DFT results

| formula | space group | system | method | remark | result |
|---|---|---|---|---|---|
| aqueous-phase deprotonation step [WOF$_{4}$(H$_{2}$O)] → [WOF$_{4}$(OH)]⁻ + H⁺ | - | - | ωB97M-V/SMD//B3LYP-D4 with no outer waters and a literature proton hydration energy | this method missed its lab check; the method's mean absolute error on like measurements is 4.1 log units | acid dissociation exponent at 25 °C -6.1; standard reaction free energy ΔG° at 25 °C -35.0 kJ mol⁻¹ |
| monoclinic ZrO2 | P21/c | interstitial Zr, charge +2 | r2SCAN | - | Bader atomic charge at a single Zr site (distance to defect centre: 0.0 Å) 1.97 e; mean Bader charge on 3 O atoms at 2.1 Å from the defect centre -1.33 e; mean Bader charge on 2 O atoms at 2.2 Å from the defect centre -1.35 e; mean Bader charge on 2 O atoms at 2.5 Å from the defect centre -1.38 e; Bader atomic charge at a single Zr site (distance to defect centre: 2.6 Å) 2.33 e; Bader atomic charge at a single Zr site (distance to defect centre: 2.8 Å) 2.51 e |
| the reaction BBB* → B2* + B* on Ru/Si-terminated CsCl-type RuSi(110) | - | - | r²SCAN+rVV10//rev-vdW-DF2 | the same calculation in rev-vdW-DF2 missed its lab check; the surface itself rearranges; the saddle has no imaginary mode on a rigid slab | energy barrier for the surface reaction from the adsorbed initial state 1.44 eV |
| gas-phase electron-impact dissociative ionization e + NHCl$_{2}$ → NCl$_{2}$⁺ + H + 2e | - | - | B2GP-PLYP-D3(BJ)//ωB97X-D3(BJ) | not checked against measurements | reaction threshold energy from thermochemistry at 0 K 13.29 eV |